RhRaF₆ (R-3m, no. 166) | r2SCAN | Js: 0.095 T
PdCuTe₄ (P2/m, no. 10) | r2SCAN+rVV10 | average volume per atom: 26 Å^3/atom